First-principles data

monoclinic Ti6Ba2O13 in C2/m, element: Ti | PBEsol+U+V (U and V by linear response) | largest magnetic moment on any atom calculated with PBEsol+U+V 0.60 Bohr magnetons
spinel CoFe2O4 in Fd-3m, element: Fe | PBEsol+U+V (U and V by linear response) | band gap calculated with PBEsol+U+V 1.61 eV
triclinic Ni9ZnO10 in P-1, (120) surface | r2SCAN+U | surface formation energy 1.10 J/m²
orthorhombic MgGeN2, (110) surface | r2SCAN (remark: may be polar) | surface formation energy 2.10 J/m²
Ti6BeBi2 in P-62m | r2SCAN | theoretical density 7.25 g/cm3 | E_compound − E_competing phases -14 meV per atom | cohesive energy E_c 4.28 eV atom⁻¹ | total density of states (TDOS) at E_F 0.64 per eV per atom
tetragonal ZrCu2Li2Se4 in I-42m | r2SCAN | total magnetic moment per atom 0.00 μB/atom
In2Te2Se in Cc | DD-RSH-CAM with spin-orbit coupling | theoretical band gap 1.76 eV
trigonal ordered CdSe0.8S0.2 in P3m1 | r2SCAN+rVV10 | theoretical density 5.45 g/cm3 | E_compound − E_competing phases 5 meV per atom | cohesive energy E_c 2.79 eV atom⁻¹